Calculated properties

At the DFT-PBEsol level, In2Ga2Al3P7 (R3m) shows a bulk modulus B_0 of 79 GPa.
According to DFT-HSE06, VSe (P63/mmc, #194) (-0.8% biaxial strain in the (0001) plane) (remark: not the ground state; doubtful) has a theoretical band-gap energy of 1.31 eV.